Computed values

Q: What does AMSET without the carriers' screening of phonons (r2SCAN's bands fitted to HSE06's, with spin-orbit coupling) give for Sc2MoO6 (P321) (temperature: 900, bands: hse06, carriers: electrons, doping: 19)?
A: The S (AMSET, ne = 10¹⁹ cm⁻³, T = 900 K) is -477 μV/K, the peak n-type thermoelectric power factor S²σ at 900 K from AMSET is 0.9 μW/(cm K²), the maximum n-type power factor along the best axis at 900 K (AMSET) is 1.3 μW/(cm K²), the thermoelectric power factor (PF) anisotropy ratio, best/worst axis, with electron doping optimised for the best axis (AMSET, T = 900 K) is 1.9 and the ZT at optimal n-type doping (T = 900 K, assumed κL) is 0.08.

Task: estimate the AMSET without the carriers' screening of phonons (r2SCAN's bands fitted to HSE06's, with spin-orbit coupling) result for Mg2SnGeAs4 (I-4).
Answer: S (AMSET, ne = 10¹⁹ cm⁻³, T = 900 K) -208 μV/K, Fröhlich scattering rate for electrons in the pristine material at 900 K 37.0 per ps, ratio of POP to total scattering rate for electrons in the pristine crystal at T = 900 K 89 % and σ (AMSET, ne = 10¹⁹ cm⁻³, T = 900 K) 239 S/cm

Q: What does AMSET without the carriers' screening of phonons (r2SCAN's bands fitted to HSE06's, with spin-orbit coupling) give for monoclinic Hg2BeTe3 (Cc, No. 9)?
A: The S (AMSET, ne = 10¹⁹ cm⁻³, T = 900 K) is -179 μV/K, the Fröhlich scattering rate for electrons in the pristine material at 900 K is 88.1 per ps and the ratio of POP to total scattering rate for electrons in the pristine crystal at T = 900 K is 95 %.

Task: estimate the AMSET without the carriers' screening of phonons (r2SCAN's bands fitted to HSE06's, with spin-orbit coupling) result for orthorhombic MgZn2Te3 (Imm2, No. 44).
Answer: S (AMSET, ne = 10¹⁹ cm⁻³, T = 900 K) -217 μV/K, Fröhlich scattering rate for electrons in the pristine material at 900 K 95.9 per ps, ratio of POP to total scattering rate for electrons in the pristine crystal at T = 900 K 93 % and σ (AMSET, ne = 10¹⁹ cm⁻³, T = 900 K) 115 S/cm